Q: What does HSE06+BSE give for AlInGaScN4 (space group No. 6) (1 + 1 superlattice)?
A: The median energy of the optical transitions is 6.203 eV.